hydroxylated m-ZrO2(-111), bridging OH coverage 4.5 nm⁻², bis(ethylcyclopentadienyl)ruthenium adsorbed on a full inhibitor layer of aniline (bound by aniline + OH* → C6H6N* + H2O; 2.3 per nm²), 1.33 nm² surface unit cell | ωB97M-V//r2SCAN+rVV10 (remark: not checked against measurements) | adsorption energy for molecular (undissociated) adsorption, negative if favourable: -1.19 eV
bare TiN(100), tetrakis(dimethylamido)hafnium adsorbed on a full inhibitor layer of acetylacetone (enol) (bound by Hacac → C5H7O2* + ½ H2; 3.4 per nm²), 1.78 nm² cell | optB88-vdW//r2SCAN+rVV10 (remark: not checked against measurements; its electronic state is in doubt) | adsorption energy for molecular (undissociated) adsorption, negative if favourable: -0.90 eV
amorphous TiO2 (4.1 OH per nm²) with Ru(tmm)(CO)3 chemisorbed as O-Ru(CO)3(tmm·H)* via H transfer from O-H* to the tmm ligand, H2 adsorbed, 1.46 nm² surface unit cell | HSE06-D3(BJ)//r2SCAN+rVV10 (remark: not checked against measurements; one patch of a glass that a learned potential made) | adsorption energy for molecular (undissociated) adsorption, negative if favourable: -0.10 eV
bare tungsten(110), methoxytrimethylsilane adsorbed, 1.13 nm² surface unit cell | RPBE//r2SCAN+rVV10 (remark: not checked against measurements) | adsorption energy for molecular (undissociated) adsorption, negative if favourable: 0.43 eV